Computed values

Li substituted at the Nb position in non-crystalline Ni60Nb40, mean over sites by RPBE on r²SCAN geometries (remark: the same calculation in r2SCAN missed its lab check; a learned potential made the glass; only 2 sites gave a value; sites were chosen for an easy hop of the host's atom) => activation energy of the vacancy hop relative to that of Nb itself (difference in barriers minus vacancy binding) -0.51 eV
monoclinic hafnium(IV) oxide (P21/c), sulfur on the oxygen site neighboring tin on the hafnium site, charge -1, spin 1/2, on the O site with 3 Hf at a mean 2.08 Å, about C1 symmetry by DD-PBE0 on HSE06 geometries (remark: this charge is never the stable one) => summed spin population Σρ(Hf) 0.11 electrons, summed spin population Σρ(O) 0.39 electrons, summed spin population Σρ(S) 0.15 electrons, summed spin population Σρ(Sn) 0.35 electrons